When SrPb2O2Cl2 (C2/m, monoclinic) is calculated with rVV10, the lowest ω_opt(Γ) (< 0 if imaginary) is 51.50 1/cm.
When SrGeSeO6 (P312, trigonal) is calculated with SevenNet-l3i5 (machine-learned potential), the lowest ω_opt(Γ) (< 0 if imaginary) is 115.9 1/cm.
We ran PET-MAD-S 1.6 (machine-learned potential) on Ba2N2F (C2/c, monoclinic) ((001) in-plane biaxial strain of +2%, no out-of-plane cell relaxation) and found that its lowest ω_opt(Γ) (< 0 if imaginary) is 69.09 1/cm.
When Al6P5As (P-4m2, tetragonal) is calculated with PET-MAD-S 1.6 (machine-learned potential), the lowest ω_opt(Γ) (< 0 if imaginary) is 81.23 1/cm, the mean κ_lat (T = 300 K) is 56.30 W/m·K, the κL (⊥ c, 300 K) is 66.00 W/m·K, the lattice thermal conductivity κL along c at 300 K is 36.90 W/m·K and the average lattice thermal conductivity of the isotopically pure crystal at 300 K is 56.30 W/m·K.
We ran r2SCAN+D3(BJ) on In3GaSe2S2 (R3m, rhombohedral) ((0001) in-plane biaxial strain of +2%, no out-of-plane cell relaxation) and found that its lowest ω_opt(Γ) (< 0 if imaginary) is 17.70 1/cm.
When Hf3Te2Se (R32, rhombohedral) is calculated with HSE06, the lowest ω_opt(Γ) (< 0 if imaginary) is 95.37 1/cm.
When Nb4Si3GeS4 (I-42m, tetragonal) (in the Nb4Si3GeSe4 lattice) is calculated with r2SCAN+D3(BJ), the lowest ω_opt(Γ) (< 0 if imaginary) is 108.1 1/cm.
When lead sulfide (R3m, rhombohedral) is calculated with PBEsol, the lowest ω_opt(Γ) (< 0 if imaginary) is 33.59 1/cm.
When Ca3Al2As4 (C2/c, monoclinic) is calculated with HSE06, the lowest ω_opt(Γ) (< 0 if imaginary) is 73.30 1/cm.
We ran PBEsol on Li2GaAlO4 (I-4, tetragonal) and found that its lowest ω_opt(Γ) (< 0 if imaginary) is 246.4 1/cm, its average electronic part of the relative permittivity is 3.106, its polarization-averaged long-wavelength refractive index is 1.762 and its optical birefringence (extraordinary minus ordinary) is 0.035.
We ran r²SCAN on Rb2RuO2Cl4 (I4/mmm, tetragonal) (in the Cs2RuO2Cl4 lattice) (remark: doubtful: two programs disagree under PBEsol) and found that its lowest ω_opt(Γ) (< 0 if imaginary) is -121.5 1/cm.
When V3Nb (P4/mmm) is calculated with HSE06, the lowest ω_opt(Γ) (< 0 if imaginary) is -34.30 1/cm.
We ran PBEsol on Ga2Al2PSb3 (P3m1, trigonal) and found that its lowest ω_opt(Γ) (< 0 if imaginary) is 36.78 1/cm, its mean κ_lat (T = 300 K) is 16.17 W/m·K, its κL (⊥ c, 300 K) is 18.77 W/m·K and its average lattice thermal conductivity of the isotopically pure crystal at 300 K is 16.43 W/m·K.
We ran r²SCAN on KVOBr3Cl (P1) (+1.5% biaxial strain in the (001) plane, other dimensions held) and found that its lowest ω_opt(Γ) (< 0 if imaginary) is 48.31 1/cm.
We ran r²SCAN on ordered Si0.5Ge0.125Sn0.375 (Cm, monoclinic) (uniaxial strain ε = -2% along [100]) and found that its lowest ω_opt(Γ) (< 0 if imaginary) is 61.57 1/cm.
We ran HSE06 on rock-salt PbSe (Fm-3m) (+5.4% shear strain between [001] and [110]) and found that its lowest ω_opt(Γ) (< 0 if imaginary) is -26.36 1/cm.
We ran PBEsol on Zr3In2Al (P4/mmm) and found that its lowest ω_opt(Γ) (< 0 if imaginary) is 78.38 1/cm, its e-ph resistivity at 300 K (I ∥ ab) is 15.45 μΩ·cm, its phonon resistivity ρph parallel to c at T = 300 K is 56.00 μΩ·cm, its λ is 0.385 and its electron mean free path (EMFP) at 300 K is 6.404 nm.
We ran r²SCAN on HfTiCoNi (Amm2) (on the lattice of HfZrCoNi) and found that its lowest ω_opt(Γ) (< 0 if imaginary) is 104.1 1/cm.
When YGa (Cmcm, orthorhombic) is calculated with r²SCAN, the lowest ω_opt(Γ) (< 0 if imaginary) is 101.1 1/cm.
We ran r²SCAN on RhCu2Ga (P4/mmm, tetragonal) (uniaxial strain ε = +3% along [110]) and found that its lowest ω_opt(Γ) (< 0 if imaginary) is 142.4 1/cm.
Measurements on MgSnO3 (phase not stated) find a thermal conductivity of 0.0761 W/(cm K) (317.3 K, bulk density 5.18 g/cm3, water absorption 0.26%) and a thermal conductivity of 8.08 W/(m K) (321.7 K, bulk density 5.18 g/cm3, water absorption 0.26%). We ran r²SCAN on magnesium metastannate (R32, rhombohedral) and found that its lowest ω_opt(Γ) (< 0 if imaginary) is 202.2 1/cm, its mean κ_lat (T = 300 K) is 13.03 W/m·K, its κL (⊥ c, 300 K) is 12.53 W/m·K, its lattice thermal conductivity κL along c at 300 K is 14.03 W/m·K and its average lattice thermal conductivity of the isotopically pure crystal at 300 K is 13.34 W/m·K.
When La3Ga2 (I4/mmm, tetragonal) (under biaxial strain of -3% in the (001) plane) is calculated with r²SCAN, the lowest ω_opt(Γ) (< 0 if imaginary) is 41.73 1/cm.
When ScZrRuCo (P4mm, tetragonal) (under biaxial strain of -1.2% in the (100) plane) is calculated with HSE06, the lowest ω_opt(Γ) (< 0 if imaginary) is 129.4 1/cm.
When Sc2ZnO4 (R3m, rhombohedral) (pressure: 4 GPa) is calculated with PBEsol, the lowest ω_opt(Γ) (< 0 if imaginary) is 90.82 1/cm, the mean κ_lat (T = 300 K) is 7.336 W/m·K, the κL (⊥ c, 300 K) is 8.264 W/m·K, the lattice thermal conductivity κL along c at 300 K is 5.479 W/m·K and the average lattice thermal conductivity of the isotopically pure crystal at 300 K is 7.410 W/m·K.
When Li2HfI6 (R-3, rhombohedral) is calculated with LDA, the lowest ω_opt(Γ) (< 0 if imaginary) is 54.10 1/cm.
When ordered Sc0.5Al0.5N (P-4m2, tetragonal) (under biaxial strain of +1% in the (001) plane) is calculated with PBEsol, the lowest ω_opt(Γ) (< 0 if imaginary) is 274.8 1/cm, the mean κ_lat (T = 300 K) is 80.62 W/m·K, the κL (⊥ c, 300 K) is 92.36 W/m·K, the lattice thermal conductivity κL along c at 300 K is 57.13 W/m·K and the average lattice thermal conductivity of the isotopically pure crystal at 300 K is 80.68 W/m·K.
We ran r²SCAN on NaLaIn2Br6 (R3) and found that its lowest ω_opt(Γ) (< 0 if imaginary) is 30.98 1/cm, its average electronic part of the relative permittivity is 3.610, its polarization-averaged long-wavelength refractive index is 1.900 and its optical birefringence (extraordinary minus ordinary) is -0.031.
When BaLa2O2 (I4/mmm, tetragonal) is calculated with HSE06, the lowest ω_opt(Γ) (< 0 if imaginary) is 15.87 1/cm.
When magnesium telluride (P42/mnm, tetragonal) (pressure: 4 GPa) is calculated with PBEsol (remark: doubtful: the result may have an error that comes from the set-up or the analysis), the lowest ω_opt(Γ) (< 0 if imaginary) is 29.43 1/cm.
When Ga2Al2NSb3 (R3m, rhombohedral) is calculated with PBEsol, the lowest ω_opt(Γ) (< 0 if imaginary) is -61.51 1/cm.
When Mg4Ag3Ga (P4/mmm) is calculated with SevenNet-l3i5 (machine-learned potential), the lowest ω_opt(Γ) (< 0 if imaginary) is 47.59 1/cm.
We ran HSE06 on CsPSSe2 (Immm, orthorhombic) (uniaxial strain ε = -0.8% along [100]) and found that its lowest ω_opt(Γ) (< 0 if imaginary) is 28.96 1/cm.